{"compound": "Th at the Σ5 (001) twist grain boundary in fcc Ir", "system": "one solute atom per 0.74 nm²", "method": "DFT-r2SCAN", "remark": "this method missed its lab check", "energy change on moving the solute from a substitutional site in bulk Ir to the most stable segregation site [eV]": -2.22}